| crystal | space group | case | theory | average outward movement of the atoms coordinating the defect site [Å] | maximum host-atom displacement [Å] |
|---|---|---|---|---|---|
| ZrIn6 | Fm-3m | neutral In-on-Zr antisite, 28-atom cell | DFT-r2SCAN | 0.013 | 0.013 |